Calculated properties

PBEsol predicts that Na_C in zinc-blende SiC (charge state +2, 1 unpaired electron, off-center Na) (remark: its small supercell probably lowers the symmetry; from a small supercell, whose images affect the defect strongly; rough, as an atom is too loosely held to be harmonic) has a longitudinal force constant between Na and each of the 2 nearest Si atoms neighboring it or its starting site of 8.1 eV/Å² and a Na–Si stretching force constant for the 3rd to 4th nearest Si among the neighbors of Na and of its initial site of 4.0 eV/Å².